Computed values

| Formula | Case | Functional | Remark | Standard Gibbs free energy change at 25 °C [kJ/mol] |
|---|---|---|---|---|
| aqueous conversion of [Ge(C4H4O5)(OH)3]⁻ (trigonal bipyramidal, singlet, ligand bound by 1 alcohol O and 1 carboxyl O, protonated at carboxyl O) to [Ge(C4H3O5)(OH)2(H2O)]⁻ (octahedral, singlet, ligand bound by 1 alcohol O and 2 carboxyl O) | balanced by liquid water; ligand, in any protonation state: L-malate | r2SCAN-D4/SMD//B3LYP-D4 with no outer waters | not checked against measurements | 11.6 |